With HSE06 on r2SCAN+rVV10 geometries, we obtain for 2H-MoS2 (P63/mmc) with Te on 6.25% of the S sites (2.3×10²¹ cm⁻³) (bulk layered crystal, periodic array of neutral dopants, at the undoped r2SCAN+rVV10 lattice, no spin-orbit coupling) (remark: not checked against measurements) a change in VBM energy due to doping, with the host atom cores as reference of 0.068 eV, a Bloch spectral weight of the VB edge of 95 %, a VBM weight on Te of 1.3 %, a conduction-band shift ΔE_c relative to the undoped crystal, aligned at the host cores of -0.067 eV, a CBM spectral weight of 95 % and a proportion of the CBM wavefunction residing on Te of 4.9 %.
Calculations on the transition state of the gas-phase silylation NbH3Cp2 + SiH4 → NbH2(SiH3)Cp2 + H2 (S = 0 pathway) with ωB97X-D3(BJ) yield a d(Nb–H) of the breaking bond of 2.09 Å, a breaking-bond Nb-H MBO of 0.22, a d(H–Si) of the breaking bond of 1.73 Å, a breaking-bond H-Si MBO of 0.50, a distance between the Nb and Si atoms of the bond being made of 2.94 Å and a MBO of the forming Nb–Si bond of 0.43.
Calculations on the etch step (*N)2(*NH)SiF + HF(g) → (*N)(*NH)SiF2 + *NH (HF breaking the Si-N back bond (to *N)) on NH2/NH-terminated β-Si3N4(0001) (6.0 and 6.0 nm⁻², respectively) (in-plane supercell area: 1.50 nm2) with transition-state theory on r2SCAN+rVV10 (remark: this method missed its lab check on barriers) yield a log10 r (r in s⁻¹ per free site) from the gas phase at 1 Torr, 250 °C of -3.6, a log10 r (r in s⁻¹ per free site) from the gas phase at 1 Torr, 600 °C of -1.4, a base-10 logarithm of the forward rate constant in s⁻¹ at 25 °C, with the adsorbed state as the initial state of -11.0, a base-10 logarithm of the forward rate constant in s⁻¹ at 250 °C, with the adsorbed state as the initial state of -1.1 and a base-10 logarithm of the forward rate constant in s⁻¹ at 600 °C, with the adsorbed state as the initial state of 4.2.
With DFT (r2SCAN), we obtain for a freestanding 0.8-nm-thick (100)-oriented thin film of copper dialuminide [I4/mcm] (ordered oxygen adsorption at 3.5 atoms/nm² on the upper face of a slab of 8 atomic planes, each side ending in Al initially 1.09 Å from the Al plane beneath, conduction along [010] at 300 K) (remark: not checked against measurements; partly reconstructed from the ideal cut) a ballistic conductance divided by width (G_b/W) of 5.69 G₀/nm, an area-specific ballistic conductance G_bal/A of 0.551 ×10¹⁵ S/m², a ballistic G/A as a fraction of the bulk value of 0.594, a (σ/τ)/(σ/τ)_bulk at equal constant τ of 0.478 and a G_bal/G_bal,clean along the same crystal direction of 0.730.
With r2SCAN+rVV10 on rescaled rev-vdW-DF2 geometries, we obtain for As in place of one Ta atom 3.7 Å below the N-terminated ε-TaN(10-11) surface (remark: the same calculation in rev-vdW-DF2 missed its lab check on pure metals; metastable, as a structure with a displaced host atom lies lower) a substitution energy of As for Ta (As referenced to gas-phase AsH3 minus 3/2 H2, Ta to solid Ta) of 5.70 eV.
With harmonic transition-state theory on RPBE//rev-vdW-DF2, we obtain for Si3H8* dissociation to SiH3SiHSiH3* + H* on the (10-12) face of Si-terminated TaSi2 carrying 7.9 CH3 per nm² (periodic surface cell of 1.53 square nanometres) (remark: the surface itself rearranges; the layer rearranges into a higher form than its reference, and a lower one may exist; an adsorbed state may be short-lived; the layer has a lower arrangement that the search missed; the saddle has no imaginary mode on a rigid slab; counts from the reactant's rearranged layer; the top may be too high, as its layer is in a higher form than the reactant's; the saddle is mainly another motion than the bond's breaking; further bonds break past the saddle) a log10 of the site-normalized backward rate constant in s⁻¹ at unit coverages, 300 °C of -6.7.
Calculations on an O atom (bonded to 3 In and 1 Ga; to 2 In and 1 Ga without the defect; 3.03 Å from the defect) at interstitial H (charge +1; as a hydroxyl; nearest metals Ga at 2.4 Å, In at 2.6 Å, In at 2.8 Å, In at 2.9 Å and Zn at 3.2 Å) in amorphous oxide with a metal composition of In:Ga:Zn = 10:1:1 with LAK on r2SCAN geometries (remark: such values missed their lab check; a learned potential made the glass; includes a lasting rearrangement of the glass) yield a C_Q(¹⁷O) of 2.04 MHz.
Calculations on the reaction Ru(PhEt)* + O* → Ru* + cyclo[C(CH2CH3)CH(O)CHCHCHCH]* on Ru(10-11) (PhEt: ethylbenzene) with r2SCAN+rVV10//rev-vdW-DF2 (remark: the same calculation in rev-vdW-DF2 missed its lab check; the saddle is only one stage's, and another may be higher; DFT didn't follow the whole path) yield an E_act vs. separately adsorbed reactants of 2.44 eV.
Calculations on an O atom (neighbours Zn at 2.04 Å (which has 4 O), Ga at 2.06 Å (5 O), In at 2.08 Å (6 O), Zn at 2.13 Å (5 O)) in amorphous oxide with a metal composition of In:Ga:Zn = 2:1:3 (melt-quench model no. 6, without defects, 1 eV smearing, energy calibration from the experimental ZnO peak position) with r2SCAN with a full core hole (remark: not checked against measurements; a learned potential made the glass) yield a σ_peak (O K-edge absorption, 1st of 2 peaks) of 0.98 Mb and a σ_abs at O K-edge peak 2 of 2 of 0.96 Mb.
With r2SCAN on HSE06 geometries, we obtain for a Sn atom occupying a Hf lattice site in hafnon (hafnium silicate) (charge -1, spin 1/2, about D2d symmetry, nucleus: Hf with 8 O at 2.08 to 2.27 Å, 6.59 Å from the atom with the most spin, mean of 4 alike) (remark: this charge is never the stable one; the isotropic part lacks core polarization) a ¹⁷⁷Hf isotropic hyperfine parameter a_iso of 3.15 MHz and an axial part (A∥ − A_iso)/2 of the ¹⁷⁷Hf hyperfine tensor of 0.16 MHz.
With PBEsol on r2SCAN geometries, we obtain for the recoil ejection of Cl from the surface of Si(111), with one H on each top Si atom, then modified (added HCl: 3.5 per nm²) (kick along the outward normal to the Cl atom, which has 1 Cl-Si bond to the surface and is outermost, 1.15 nm² cell at 0 K) (remark: the same calculation in r2SCAN missed its lab check on differences between elements' cohesive energies) an unrelaxed binding energy of Cl (cost of removal as a neutral atom, all atoms fixed) of 4.66 eV.
With HISS, we obtain for a F atom occupying an O lattice site in θ-alumina (3-coordinate O site, mean O–Al bond length 1.79 Å, spin-only moments 1 μB (charge 0) and 0 μB (charge -1), charge -1 in a higher-lying local minimum) (remark: one charge is never the lowest (negative U); such values missed their lab check) a FWHM at 0 K of the luminescence from hole capture by a centre of charge -1 of 0.75 eV.
With optB88-vdW//rev-vdW-DF2, we obtain for the reaction Co(acac)2(g) + 2 SiH3CH3(g) → CoSi2(s) + 8/5 CH2CCCCH2(g) + 4 CO(g) + 49/5 H2(g) (acac: acetylacetonate) (remark: this method missed its lab check, putting depositions too far uphill) a reaction energy from total electronic energies of 12.05 eV, a reaction Gibbs energy at 200 °C with all gaseous species at partial pressures of 1 bar of 2.15 eV, a reaction Gibbs energy at 300 °C with all gaseous species at partial pressures of 1 bar of 0.49 eV and a reaction Gibbs energy at 400 °C with all gaseous species at partial pressures of 1 bar of -1.20 eV.
With DFT (r2SCAN), we obtain for a Ga atom (with a share of the trapped electrons; neighbours O at 1.88, 1.91 and 1.94 Å; nearest metal Ga at 2.38 Å; 1.73 Å from the defect) at an O vacancy holding one H (charge -1; as H on metal; the missing O was bonded to 2 In and 2 Ga; nearest metals Ga at 1.6 Å, Ga at 1.7 Å, In at 2.5 Å, In at 2.9 Å and In at 3.5 Å) in amorphous In-Ga-Zn oxide (In:Ga:Zn = 3:2:1) (remark: a learned potential made the glass; metals trap two of the electrons, and in HSE06 such forms are almost never as stable as charge +1; includes a lasting rearrangement of the glass) an additional s electron count in the atom's sphere compared with its defect-free value of 0.10.
With ωB97M-V//r2SCAN+rVV10, we obtain for the etch step *OH + *OH → *O + H2O(g) (H2O forming from OH and a neighbouring OH; once the site has reacted with 2 HCl) on clean rutile TiO2(110) surface (in-plane supercell area: 1.15 nm2) (remark: not checked against measurements; a better way to the gas may need less; sensitive to the slab's thickness) a desorption energy of the product molecule of 1.75 eV.
With TASK on r2SCAN geometries, we obtain for MgZnO2 (Pmc2₁) with Ce replacing 3.12% of the Zn atoms, a dopant density of 6.6×10²⁰ cm⁻³ (neutral dopants arranged periodically in an ordered alloy, fixed undoped r2SCAN cell, without spin-orbit interaction) (remark: not checked against measurements) a mean energy of the third-lowest majority-spin Ce f level in the conduction band (above the valence band edge) of 5.07 eV, a bottom of the third-lowest majority-spin Ce f level in the conduction band (above the valence band edge) of 4.72 eV, a top of the third-lowest majority-spin Ce f level in the conduction band (above the valence band edge) of 5.55 eV, a filling of the third-lowest majority-spin Ce f level in the conduction band of 0.0 % and a share on Ce of the third-lowest majority-spin Ce f level in the conduction band of 88 %.
With DFT (r2SCAN), we obtain for Sb on Ge's site next to Si on Ge's site in rutile GeO2 [P42/mnm] (charge +1) a Bader charge of one Ge atom 4.2 Å from the defect center of 2.58 e and a Bader charge of one Ge atom 4.4 Å from the defect center of 2.59 e.
Calculations on the reaction H2O(g) + H* → OH* + H2(g) (exchange with a surface group; the molecule's H atom bonds to the surface group's H atom, and the rest of the molecule stays on the surface) at a surface Al atom on (11-20)-oriented AlN surface, otherwise free of adsorbates (computational cell spanning 1.07 nm^2) with HSE06-D3(BJ)//r2SCAN+rVV10 (remark: its k-points omit Γ, so the gap may be too wide) yield a calculated thin-slab band gap including surface states before the reaction of 4.17 eV, a pre-reaction HOMO level of the slab relative to E_vac of -6.23 eV, an energy of the slab's lowest unoccupied state relative to the vacuum level before reaction of -2.06 eV, a calculated thin-slab E_g including surface states after reaction and desorption of any gaseous byproduct of 3.65 eV, a top of the slab's occupied states referenced to vacuum after the step once any gaseous product has left of -6.19 eV and a post-reaction slab LUMO (vs. vacuum, any volatile product removed) of -2.53 eV.
Calculations on an O atom (bonded to 1 In and 3 Ga; to 1 In and 2 Ga without the defect; 3.31 Å from the defect) at an O vacancy (charge +2; the missing O was bonded to 2 In and 1 Ga; nearest metals Ga at 2.6 Å, In at 2.6 Å, In at 2.8 Å, In at 3.2 Å and In at 3.4 Å) in amorphous indium gallium oxide with an atomic In:Ga ratio of 2:1 with LAK on r2SCAN geometries (remark: such values missed their lab check; a learned potential made the glass; includes a lasting rearrangement of the glass) yield a C_Q(¹⁷O) of -2.97 MHz.
With binary-encounter-Bethe (BEB) theory on G0W0 levels//ωB97X-D3(BJ), we obtain for gaseous Mo(NtBu)2Br (name: bromobis(tert-butylimido)molybdenum) (remark: not checked against measurements) a total ionization cross section at an incident electron energy of 8 eV of 0.00144 Å², a total ionization cross section at an incident electron energy of 10 eV of 0.442 Å², a total ionization cross section at an incident electron energy of 12 eV of 2.03 Å², a total ionization cross section at an incident electron energy of 15 eV of 6.25 Å², a total ionization cross section at an incident electron energy of 20 eV of 14.8 Å² and a total ionization cross section at an incident electron energy of 30 eV of 26.6 Å².
Calculations on gaseous GaMe3(NH3) (name: amminetrimethylgallium) with binary-encounter-Bethe (BEB) theory on G0W0 levels//ωB97X-D3(BJ) (remark: this method missed its lab check) yield a peak total electron-impact ionisation cross-section of 17.0 Å².
Calculations on a Be atom occupying a La lattice site in rhombohedral lanthanum aluminate (dopant-favourable growth limit, (Δμ_Be, Δμ_La) = (-4.85, -8.07) eV with respect to the elements) with r2SCAN with HSE06 band edges + a polaron self-interaction correction (remark: not checked against measurements) yield a formation energy at the VBM for charge state 0 of 3.97 eV.
Calculations on an O atom (bonded to 1 In and 2 Ga; 3.20 Å from the defect) at an O vacancy with one H 3.4 Å away (charge +1; as H on metal; the missing O was bonded to 1 In and 3 Ga; the metals nearest to the vacant site are Ga at 1.8 Å, Ga at 2.0 Å, Ga at 2.2 Å, In at 2.7 Å and Ga at 3.3 Å) in amorphous In-Ga oxide (In:Ga = 1:2) with DFT (r2SCAN) (remark: not checked against measurements; a learned potential made the glass; without the cell's charged background, about 0.2 eV higher per unit of positive charge; with the core hole its sign may differ) yield an O 1s binding energy shift without final-state effects, relative to the O average in the defect-free film of 0.32 eV and an initial-state ΔBE(O 1s) vs. the same atom without the defect of -0.06 eV.
With r2SCAN+rVV10, we obtain for Cd-doped wurtzite ZnS with Cd on 16.7% of cation sites (0 GPa, one Zn40Cd8S48 quasirandom supercell, spatially uniform +P to −P switching through P6_3/mmc) (remark: not checked against measurements) a ferroelectric switching energy barrier of 318.7 meV per formula unit, a ΔE(reversed − initial), same dopant site occupancy of 0.2 meV per formula unit and a c-axis spontaneous polarization, half the polarization change on switching of 62.1 μC/cm².
Calculations on a surface Hf atom (bonded to 4 O and 2 F, and to F of the adsorbate; 3.2 Å below the adsorbate-free surface's top heavy atom) beside intact adsorbed SiF4 on a-HfO2 with F coverage of 6.7 nm⁻² (coverage = 0.84/nm2) with r2SCAN on r2SCAN+rVV10 geometries (remark: one small patch, and a learned potential made the glass; the surface is metastable, as it has a lower form; a bond of the surface opens) yield a Bader atomic charge q(Hf) in the electronic ground state of 2.71 e and a Hf Bader charge (core-hole state, incl. hole charge) of 2.88 e.
Calculations on a H–Ge defect pair (H_i–Ge_Y) in bixbyite yttrium oxide (lowest formation energy configuration for each q) with hybrid DFT (HSE06) (remark: its two charges lie on unlike sites or axes; not checked against measurements) yield a (+2/0) CTL above the VBM of 3.29 eV, a dε(+2/0)/dP, referenced to the VBM of 44 meV/GPa and a pressure coefficient of the (+2/0) transition level relative to the conduction band, as depth below the CBM of -15 meV/GPa.
Calculations on the reaction of the SiGe model cluster GeH3-SiH3 with HF2⁻ and NH4⁺ in water that breaks the Ge–Si bond (reactants plus 3 explicit H2O, preformed etchant complex conc. 1 M, direct non-adduct route) with ωB97M-V/SMD//B3LYP-D4 (remark: this method missed its lab check; ωB97M-V's barriers for Ge and SiGe are far above those from measured etch rates) yield an effective activation Gibbs energy at 25 °C (maximum rise above the lowest preceding minimum, reactants included) of 161.5 kJ/mol and a log10 k (Eyring, per bond, k in s⁻¹, 25 °C, 1 M preassociated etchant) of -15.5.
Calculations on Sr5Ti4O13:La,Na (RP structure, 1 La_Sr and 1 Na_Sr per 2 f.u.) (lowest-energy configuration found, zero stress, space group P1) with DD-PBE0 on r2SCAN+rVV10 geometries (remark: not checked against measurements) yield a calculated bandgap energy of 3.3 eV.
With DD-r2SCAN, we obtain for an Ir atom occupying a Si lattice site in 3C-silicon carbide (total magnetization (μB): 0 for q = +1, 1 for q = 0) (remark: from an extrapolated curve; such barriers missed their lab check, and real ones can be far lower) an electron capture barrier E_b (classical, CCD, initial charge state q = +1) of 0.13 eV.
With r2SCAN with HSE06 band edges, we obtain for a B atom occupying an O lattice site in zinc orthostannate [P4_122] (Wyckoff site 8d, coordinated by 2 Zn and 2 Sn, average bond length 2.11 Å, under the growth conditions most favorable for the defect, Δμ_B = -2.44 eV, Δμ_O = -2.81 eV) (remark: a lower state may be missing; not checked against measurements) a formation energy at the VBM for charge state +3 of -3.77 eV and a ΔH_f (E_F = E_VBM + E_g/2) of 1.14 eV.
Calculations on the band of the bend of CH bonded to two C and Ir (mixed with the C-C stretch of CH bonded to two C and Ir; scissor of CH2 bonded to two C; the highest in wavenumber of 8 such; one mode per cell) at the reacting site after the step O-H* + Ir(EtCp)(cod) → O-Ir(cod)* + EtCpH (cod = 1,5-cyclooctadiene) on OH-terminated α-cristobalite SiO2(101) with 4.9 single Si-OH groups per nm² (slab model with a cell area of 1.6 nm²) with r2SCAN+rVV10 (remark: not checked against measurements; the product may have lower forms) yield a per-cell infrared absorption intensity for light polarized normal to the surface of 0.0 km/mol.
With RPBE, we obtain for Si migration along the Σ5 (210)[001] symmetric tilt grain boundary in fcc Ir (remark: the same calculation in r2SCAN missed its lab check) a relative energy of substitutional Si, referenced to the most stable Si state there of 0.00 eV, a relative energy of the substitutional Si–vacancy pair on Ir sites, referenced to the most stable Si state there of 1.17 eV and a relative energy of the Si interstitial or interstitialcy, referenced to the most stable Si state there of 0.37 eV.